First-principles data

* 180-degree domain wall lying in (010) in ferroelectric Pca21 ZrO₂, wall preserving the tetragonal pattern and polar-layer alignment, Δa/a = 0% and Δb/b = -3% at right angles to the polar axis: LDA on r2SCAN+rVV10 geometries (remark: not checked against measurements; no true barrier, as the top lies below an end in this method; may be far too low, as this method favours a form midway through the step) barrier to translate the whole wall by one step with each O remaining in its original cation tetrahedron -0.6 mJ/m²